DFT results

- reaction HCl* + O* → OH* + Cl* on Si-terminated ZrSi2(021) (axes c < a < b): harmonic transition-state theory on rev-vdW-DF2 (remark: this method missed its lab check on barriers) lg(kf/s⁻¹) at 200 °C, site-normalised, unit coverages 12.3, lg(kf/s⁻¹) at 300 °C, site-normalised, unit coverages 12.2, lg(kf/s⁻¹) at 400 °C, site-normalised, unit coverages 12.2, log10 of the site-normalized backward rate constant in s⁻¹ at unit coverages, 300 °C 1.6
- reaction Rh(acac)(cod)* → Rh(cyclo[CH2CH2CHCHCH2CHCHCH])(acac)* + H* on Rh(111) precovered with 15.9 Zn per nm², 1.57 nm² cell, acac: acetylacetonate, cod: 1,5-cyclooctadiene: harmonic transition-state theory on rev-vdW-DF2 (remark: this method missed its lab check on clean surfaces' barriers; may be too fast, as any rise to the separated fragments isn't counted) base-10 logarithm of the forward reaction rate constant in s⁻¹ at 200 °C -1.4, base-10 logarithm of the forward reaction rate constant in s⁻¹ at 300 °C 1.2, base-10 logarithm of the forward reaction rate constant in s⁻¹ at 400 °C 3.1, reactive sticking coefficient at 300 °C (log10) -9.9
- reaction Ru(EtCp)(dmpd)* → Ru(dmpd)* + (EtCp)* on Ru(0001) precovered with 1.3 dmpd per nm², 1.59 nm² cell, dmpd: 2,4-dimethylpentadienyl: harmonic transition-state theory on r²SCAN+rVV10//rev-vdW-DF2 (remark: the same calculation in rev-vdW-DF2 missed its lab check on clean surfaces' barriers; the path may rise further; a lower path may have been missed; only an estimate, as no saddle converged; may be too fast, as any rise to the separated fragments isn't counted) base-10 logarithm of the forward reaction rate constant in s⁻¹ at 200 °C -8.2, base-10 logarithm of the forward reaction rate constant in s⁻¹ at 300 °C -4.4, base-10 logarithm of the forward reaction rate constant in s⁻¹ at 400 °C -1.8, log10 γ (reaction probability per gas-phase collision with the surface, no blocking by the layer, 300 °C) -9.0
- H2O* → OH* + H* step on the (111) facet of Ir precovered with 1.9 hfac per nm², 1.61 nm² cell, hfac: hexafluoroacetylacetonate: harmonic transition-state theory on r²SCAN+rVV10//rev-vdW-DF2 (remark: the same calculation in rev-vdW-DF2 missed its lab check on clean surfaces' barriers; the layer rearranges into a higher form than its reference, and a lower one may exist) base-10 logarithm of the forward reaction rate constant in s⁻¹ at 200 °C 2.3, base-10 logarithm of the forward reaction rate constant in s⁻¹ at 300 °C 4.2, base-10 logarithm of the forward reaction rate constant in s⁻¹ at 400 °C 5.5, log10 of the site-normalized backward rate constant in s⁻¹ at unit coverages, 300 °C 7.9
- elementary step cyclo[CH(O)CH2CH2CHCHCH2CH2CH]* + O* -> cyclo[C(O)CH2CH2CHCHCH2CH2CH]* + OH* on the Pt(111) surface: harmonic transition-state theory on r²SCAN+rVV10//rev-vdW-DF2 (remark: the same calculation in rev-vdW-DF2 missed its lab check on barriers) lg(kf/s⁻¹) at 200 °C, site-normalised, unit coverages -4.5, lg(kf/s⁻¹) at 300 °C, site-normalised, unit coverages -1.3, lg(kf/s⁻¹) at 400 °C, site-normalised, unit coverages 0.9, log10 of the site-normalized backward rate constant in s⁻¹ at unit coverages, 300 °C -9.2
- the reaction AlI3* → AlI2* + I* on Al-terminated Al3Ta(110) precovered with 17.2 Al per nm², 1.4 nm² cell: harmonic transition-state theory on rev-vdW-DF2 (remark: this method missed its lab check on clean surfaces' barriers; may be too fast, as any rise to the separated fragments isn't counted) base-10 logarithm of the forward reaction rate constant in s⁻¹ at 200 °C 12.2, base-10 logarithm of the forward reaction rate constant in s⁻¹ at 300 °C 12.2, base-10 logarithm of the forward reaction rate constant in s⁻¹ at 400 °C 12.2, reactive sticking coefficient at 300 °C (log10) 0.0
- MoO2Br2(a) → MoOBr2(a) + O(a) on the Mo(321) surface with a preadsorbed bromine density of 6.3 atoms/nm², surface cell area 1.11 nm²: harmonic transition-state theory on optB88-vdW//rev-vdW-DF2 (remark: the same calculation in rev-vdW-DF2 missed its lab check on clean surfaces' barriers; the layer rearranges into a higher form than its reference, and a lower one may exist; may be too fast, as any rise to the separated fragments isn't counted) base-10 logarithm of the forward reaction rate constant in s⁻¹ at 200 °C 6.8, base-10 logarithm of the forward reaction rate constant in s⁻¹ at 300 °C 7.8, base-10 logarithm of the forward reaction rate constant in s⁻¹ at 400 °C 8.4, log10 γ (reaction probability per gas-phase collision with the surface, no blocking by the layer, 300 °C) 0.0
- surface dissociation step CH3CH2CH3* + * → CH3CH2CH2* + H* on Co/Si-terminated CoSi2(110): harmonic transition-state theory on r²SCAN+rVV10//rev-vdW-DF2 (remark: the same calculation in rev-vdW-DF2 missed its lab check on barriers) base-10 logarithm of the forward reaction rate constant in s⁻¹ at 200 °C 2.3, base-10 logarithm of the forward reaction rate constant in s⁻¹ at 300 °C 4.0, base-10 logarithm of the forward reaction rate constant in s⁻¹ at 400 °C 5.2, log10 of the site-normalized backward rate constant in s⁻¹ at unit coverages, 300 °C 4.2, reactive sticking coefficient at 300 °C (log10) -7.8
- bond cleavage in adsorbed SiBr2Cl yielding SiBr2* + Cl* on the Mo/Si termination of tetragonal MoSi2(110): harmonic transition-state theory on rev-vdW-DF2 (remark: this method missed its lab check on barriers; the saddle has no imaginary mode on a rigid slab) base-10 logarithm of the forward reaction rate constant in s⁻¹ at 200 °C 9.3, base-10 logarithm of the forward reaction rate constant in s⁻¹ at 300 °C 9.9, base-10 logarithm of the forward reaction rate constant in s⁻¹ at 400 °C 10.3, log10 of the site-normalized backward rate constant in s⁻¹ at unit coverages, 300 °C 7.2
- reaction Al(CH3CH(CH2)CH3)3Cl* + ZrCl3* → Al(CH3CH(CH2)CH3)2Cl* + Zr(CH3CH(CH2)CH3)Cl3* on Al-terminated D023-ZrAl3(110): harmonic transition-state theory on rev-vdW-DF2 (remark: this method missed its lab check on barriers) lg(kf/s⁻¹) at 200 °C, site-normalised, unit coverages 4.9, lg(kf/s⁻¹) at 300 °C, site-normalised, unit coverages 6.1, lg(kf/s⁻¹) at 400 °C, site-normalised, unit coverages 7.0, log10 of the site-normalized backward rate constant in s⁻¹ at unit coverages, 300 °C -1.1
- the reaction AlCl3* → AlCl2* + Cl* on Al-terminated RuAl(100) precovered with 1.9 tmm per nm², 1.07 nm² cell, tmm: trimethylenemethane: harmonic transition-state theory on RPBE//rev-vdW-DF2 (remark: the saddle has no imaginary mode on a rigid slab; the saddle is mainly another motion than the bond's breaking; may be too fast, as any rise to the separated fragments isn't counted) base-10 logarithm of the forward reaction rate constant in s⁻¹ at 200 °C -0.5, base-10 logarithm of the forward reaction rate constant in s⁻¹ at 300 °C 1.8, base-10 logarithm of the forward reaction rate constant in s⁻¹ at 400 °C 3.4, log10 γ (reaction probability per gas-phase collision with the surface, no blocking by the layer, 300 °C) -4.4
- CHCOH* → CCOH* + H* on Al/Cu-terminated η2-CuAl(001) (axes b < c < a): harmonic transition-state theory on optB88-vdW//rev-vdW-DF2 (remark: the same calculation in rev-vdW-DF2 missed its lab check on barriers) base-10 logarithm of the forward reaction rate constant in s⁻¹ at 200 °C -3.3, base-10 logarithm of the forward reaction rate constant in s⁻¹ at 300 °C -0.5, base-10 logarithm of the forward reaction rate constant in s⁻¹ at 400 °C 1.5, log10 of the site-normalized backward rate constant in s⁻¹ at unit coverages, 300 °C 3.2, reactive sticking coefficient at 300 °C (log10) 0.0
- reaction Cu(hfac)(vtms)* → Cu(hfac)* + vtms* on Al-terminated θ-CuAl2(001) precovered with 1.6 hfac per nm², 1.83 nm² cell, hfac: hexafluoroacetylacetonate, vtms: vinyltrimethylsilane, SiC5H12: harmonic transition-state theory on r²SCAN+rVV10//rev-vdW-DF2 (remark: the same calculation in rev-vdW-DF2 missed its lab check on clean surfaces' barriers; the surface itself rearranges; the layer rearranges into a higher form than its reference, and a lower one may exist; may be too fast, as any rise to the separated fragments isn't counted; further bonds break past the saddle) base-10 logarithm of the forward reaction rate constant in s⁻¹ at 200 °C 1.6, base-10 logarithm of the forward reaction rate constant in s⁻¹ at 300 °C 3.8, base-10 logarithm of the forward reaction rate constant in s⁻¹ at 400 °C 5.3, log10 γ (reaction probability per gas-phase collision with the surface, no blocking by the layer, 300 °C) 0.0
- the reaction Al(CH3)2Cl* → Al(CH3)2* + Cl* on Al/Ni-terminated NiAl(110) precovered with 3.2 CH2CHCH2 per nm², 0.94 nm² cell: harmonic transition-state theory on rev-vdW-DF2 (remark: this method missed its lab check on clean surfaces' barriers; the saddle has no imaginary mode on a rigid slab; may be too fast, as any rise to the separated fragments isn't counted) base-10 logarithm of the forward reaction rate constant in s⁻¹ at 200 °C 6.8, base-10 logarithm of the forward reaction rate constant in s⁻¹ at 300 °C 7.9, base-10 logarithm of the forward reaction rate constant in s⁻¹ at 400 °C 8.6, log10 γ (reaction probability per gas-phase collision with the surface, no blocking by the layer, 300 °C) -1.7
- surface reaction Si3H8* → SiH3SiH2SiH2* + H* on CsCl-type RuSi (110), Ru/Si-terminated, carrying 14.4 Si per nm² beforehand, surface cell area 0.97 nm²: harmonic transition-state theory on RPBE//rev-vdW-DF2 (remark: the reactant is unbound in this method, so this means little) base-10 logarithm of the forward reaction rate constant in s⁻¹ at 200 °C 4.5, base-10 logarithm of the forward reaction rate constant in s⁻¹ at 300 °C 5.9, base-10 logarithm of the forward reaction rate constant in s⁻¹ at 400 °C 6.8
- the reaction Ni(CH3N(CH3)CH2CHN(CH3)CH3)Cl2* → NiCl2* + CH3N(CH3)CH2CHN(CH3)CH3* on Ni(111): harmonic transition-state theory on rev-vdW-DF2 (remark: this method missed its lab check on barriers; the barrier may be far too high, as the path may not begin at the reactant's lowest pose) base-10 logarithm of the forward reaction rate constant in s⁻¹ at 200 °C 3.2, base-10 logarithm of the forward reaction rate constant in s⁻¹ at 300 °C 4.9, base-10 logarithm of the forward reaction rate constant in s⁻¹ at 400 °C 6.1, log10 of the site-normalized backward rate constant in s⁻¹ at unit coverages, 300 °C 5.1